LAK ΔSCF on r2SCAN geometries run on a-InGaZnO4 at a low density of 5.53 g/cm³, Ga atom (neighbours O at 1.84, 1.85 and 1.89 Å; H at 1.58 Å; nearest metal Zn at 3.01 Å; 1.58 Å from the defect) at an O vacancy holding one H (charge -1; as H on metal; the missing O was bonded to 2 In and 1 Ga; nearest metals Ga at 2.0 Å, In at 2.6 Å, In at 2.9 Å, Ga at 2.9 Å and Zn at 3.3 Å) (remark: not checked against measurements; a learned potential made the glass; metals trap two of the electrons, and in HSE06 such forms are almost never as stable as charge +1; without the cell's charged background, about 0.2 eV higher per unit of positive charge) finished: core-level Ga 2p binding-energy shift (relative to its element's mean in the defect-free film) = -0.31 eV